First-principles data

Task: estimate the r²SCAN result for rhombohedral VCoNiSi3 [R3m, #160] (under uniaxial strain of +2.4% in the [0001] direction).
Answer: D(E) averaged from about 0.4 eV below to about 0.4 eV above EF 0.476 states/eV per atom, E_strained − E_unstrained 6.454 meV per atom and uniaxial stress (tension positive) 6.520 GPa

Q: What does SCAN give for hexagonal Ti6VSiC4 [P-6m2, #187] ((10-10)-plane biaxial strain: +2%)?
A: The D(E) averaged from about 0.4 eV below to about 0.4 eV above EF is 0.441 states/eV per atom, the near-EF spin polarization is 13.12 % and the highest spin moment of any atom is 1.555 μ_B.

Task: estimate the PW91 result for orthorhombic W2MoIrO8 [Cmm2, #35].
Answer: D(E) averaged from about 0.4 eV below to about 0.4 eV above EF 0.536 states/eV per atom

Task: estimate the LDA result for Sn [Pm-3m] (started as Pm-3m) (remark: doubtful).
Answer: D(E) averaged from about 0.4 eV below to about 0.4 eV above EF 0.604 states/eV per atom

Q: What does PBEsol give for Li2VSe2 [P-4m2] (spins alternating (100) planes)?
A: The D(E) averaged from about 0.4 eV below to about 0.4 eV above EF is 0.508 states/eV per atom, the highest spin moment of any atom is 2.247 μ_B and the relative energy vs. FM start is 60.95 meV per V atom.

Q: What does r²SCAN give for K3NaCrCl6 [R-3m] (at 2 GPa)?
A: The D(E) averaged from about 0.4 eV below to about 0.4 eV above EF is 0.231 states/eV per atom, the near-EF spin polarization is 100 % and the highest spin moment of any atom is 3.764 μ_B.

Task: estimate the PBEsol result for tetragonal Co4Hf4Si7 [I4/mmm, #139] (under uniaxial strain of +1% in the [001] direction).
Answer: D(E) averaged from about 0.4 eV below to about 0.4 eV above EF 0.456 states/eV per atom, E_strained − E_unstrained 1.437 meV per atom and uniaxial stress (tension positive) 3.391 GPa

Q: What does r2SCAN+D3(BJ) give for Ta2WMoS8 [Cm] (+2.4% biaxial strain in the (001) plane, other dimensions held)?
A: The D(E) averaged from about 0.4 eV below to about 0.4 eV above EF is 0.365 states/eV per atom, the E_strained − E_unstrained is 9.343 meV per atom and the average in-plane stress (tensile positive) is 3.136 GPa.